Calculated properties

Compound  Space group  System  Method  Adsorption energy of F by HSE06 [eV]
Ca6Sc2O9  P-3m1  (0001) surface  the study of adsorption in HSE06 (starting from r²SCAN's structures)  2.27
ScInAl₂O₆  P2/m, No. 10  (100)-oriented surface  the study of adsorption in HSE06 (starting from r²SCAN's structures)  1.77
SrCdHf2O6  R-3  (0001) surface, slab: large  the study of adsorption in HSE06 (starting from r²SCAN's structures)  2.37